| formula | symmetry | functional | mean Bader charge (Cs) [e] | mean Bader charge (Ba) [e] | mean Bader charge (Ge) [e] | mean Bader charge (Cl) [e] |
|---|---|---|---|---|---|---|
| Cs3BaGe2Cl9 | P-3m1 | r2SCAN+rVV10 | 0.89 | 1.57 | 1.19 | -0.74 |